amorphous In-Ga-Zn-O (In:Ga:Zn = 2:1:2), O atom (bonded to 3 In and 1 Zn; 2.47 Å from the defect) at interstitial H (charge -1; as a hydroxyl; nearest metals In at 2.6 Å, In at 2.6 Å, Zn at 2.8 Å, In at 2.9 Å and Zn at 3.1 Å); HSE06 on r²SCAN geometries (remark: such values missed their lab check; a learned potential made the glass; it may ionize in a larger cell; metals trap two of the electrons, and in HSE06 such forms are almost never as stable as charge +1); C_Q (e²qQ/h) of ¹⁷O: 2.82 MHz
a-SiO2 between two W(110) contacts (1.8 extra O/nm²), W atom (bonded to 1 O at 2.05 Å and 10 W at 2.70 to 3.21 Å; bonded to the added O; 4.4 Å into the electrode from the electrode's other outer plane) at interstitial O (3.6 Å into the electrode from the electrode's outer plane) in a stack; r²SCAN ΔSCF (remark: atoms' shifts narrowly missed their lab check; one small model of the interface; the stack has a lower, rebuilt form); W 4f core-level shift relative to the same atom in the defect-free structure: 0.25 eV
H migration (inward) at RuAl(100) (Al termination), weakest-bound of 7 H adatoms per supercell (9.8 atoms/nm²), from its preferred subsurface site in the top 2.15 Å to its preferred site 2.15 to 4.3 Å below the surface, others still adsorbed; r²SCAN+rVV10 on rescaled rev-vdW-DF2 geometries (remark: not checked against measurements; not the effective barrier, as the route passes a lower minimum that would trap the atom); transition-state energy relative to the initial state, excluding zero-point energy: 0.22 eV
a free-standing (110) film of 6 cation layers cut from rutile (P42/mnm) GeO2, 2×1 cell, bare, doped with 2 Y for Ge and 1 O vacancy per 36 Å² cell, dopants in the second cation layer; LDA on r²SCAN+rVV10 geometries (remark: the same calculation in r2SCAN+rVV10 missed its lab check); segregation energy relative to the middle of the film (negative = favorable): -0.258 eV per Y
HfO2 (Pca21), aluminum replacing hafnium neighboring nitrogen replacing oxygen (Al_{Hf}–N_{O}), charge +1, spin 1/2, on the O site with 3 Hf at a mean 2.10 Å, about C1 symmetry, nucleus: Al with 4 O at 1.81 to 2.02 Å and 1 N at 1.93 Å, part of the defect, 1.93 Å from the atom with the most spin; PBEsol on HSE06 geometries (remark: the electron may be partly the host's own; the isotropic part lacks core polarization); a_iso(²⁷Al): -31.4 MHz; ²⁷Al anisotropic hyperfine constant b (A∥ = a + 2b): 0.73 MHz
the gas-phase ligand exchange Ti(CH3)Cl3 + SiH3N(CH3)2 → Ti(N(CH3)2)Cl3 + SiH3CH3; PW6B95-D3(BJ)//ωB97X-D3(BJ) (remark: not checked against measurements); Δ‡H at 298 K (singlet PES, referenced to separated reactants): 42.3 kJ/mol
the aqueous equilibrium [In(C4H4O6)(H2O)4]⁺ + H2O ⇌ [In(C4H4O6)(OH)(H2O)4] + H⁺, ligand, in any protonation state: L-tartrate; PBE0-D3(BJ)/SMD//B3LYP-D4 with no outer waters and a literature proton hydration energy (remark: the same calculation in ωB97M-V/SMD missed its lab check; the method's mean absolute error on like measurements is 4.1 log units); dissociation constant (pKa, 25 °C): 3.0
a-C:H (36% H) containing one added Ge atom, mean over the most stable site of each cell; r²SCAN+rVV10 on r²SCAN geometries (remark: not checked against measurements; the glass is a bond-switching model; charge or spin leaves the guest in some cells; inside a band); transition level ε(+1/0) measured from the VBM: -0.33 eV